Calculated properties

formula, symmetry, functional, surface energy [J m-2]
(001) Mn3SnSb surface, C2/m, r2SCAN, 0.7